Formula	Space group	Method	Calculated first bright exciton energy (based on the G0W0 gap) [eV]
beta-TiAl2O5	Cmcm	the Bethe-Salpeter equation (on r²SCAN's bands, from G0W0's gap)	4.67